Calculations on the reaction MoO2Cl2 → MoO2Cl* + Cl* at a full inhibitor layer of acetic acid (bound by AcOH → C2H3O2* + ½ H2; 7.6 per nm²), less one molecule per cell, on Ru (0001), bare (1.57 nm² cell, gas at 10 Pa) with transition-state theory on r2SCAN+rVV10 (remark: not checked against measurements; from a constrained structure, not a true saddle; the adsorbed precursor is ionized, so this holds only at about one per cell; the top may be a constrained point on the way into the layer; with estimated vibrations) yield a log10 of the prefactor of the reaction from the adsorbed state in s⁻¹ at 400 °C of 12.2 and a common logarithm of the forward reaction rate coefficient (per second, from the adsorbed state) at 400 °C of 10.7.
With transition-state theory on r2SCAN+rVV10, we obtain for the reaction MoCp2H2 → C10H11Mo* + H* (by C-H scission; MoCp2H2 = bis(cyclopentadienyl)dihydridomolybdenum) at a full inhibitor layer of acetic acid (bound by AcOH → C2H3O2* + ½ H2; 7.4 per nm²) on W (110), bare (1.48 nm² cell, gas at 10 Pa) (remark: not checked against measurements; from a constrained structure, not a true saddle; with estimated vibrations) a log10 of the prefactor of the reaction from the adsorbed state in s⁻¹ at 250 °C of 12.2 and a common logarithm of the forward reaction rate coefficient (per second, from the adsorbed state) at 250 °C of -64.6.
With transition-state theory on r2SCAN+rVV10, we obtain for the reaction O-[C3H9Si]* + Hf(OtBu)4 → O-Hf(OtBu)3* + [C3H9Si]OtBu (Hf(OtBu)4 = tetrakis(tert-butoxo)hafnium) at a full inhibitor layer of (dimethylamino)trimethylsilane (bound by SiMe3(NMe2) + H* → SiC3H9* + C2H7N; 2.8 per nm²) on amorphous SiO2 with 4.1 OH per nm² (1.45 nm² cell, gas at 10 Pa) (remark: not checked against measurements; one patch of a glass that a learned potential made; the slab has a lower form; with estimated vibrations) a log10 of the prefactor of the reaction from the adsorbed state in s⁻¹ at 250 °C of 8.7 and a common logarithm of the forward reaction rate coefficient (per second, from the adsorbed state) at 250 °C of -18.4.